formula; symmetry; system; method; remark; surface formation energy [J/m²]
Ir₃Co₄; P1̄, no. 2; (001)-oriented surface, 11.6-Å-thick slab; r2SCAN; doubtful: it includes the strain energy of another functional's geometry; 2.29
Cd₂Zn₃Se₂Te₃; Cm, no. 8; (010)-oriented surface, 8.6-Å-thick slab; PBEsol+D3; doubtful: it includes the strain energy of another functional's geometry; 0.53
La₂PtPd; R3̄m, no. 166; (112̄0)-oriented surface, 6.3-Å-thick slab; r²SCAN+SOC; doubtful: it includes the strain energy of another functional's geometry; 1.07
BaCu₂Te₂; Pnma, no. 62; (010)-oriented surface, 8.8-Å-thick slab; r2SCAN; -; 0.45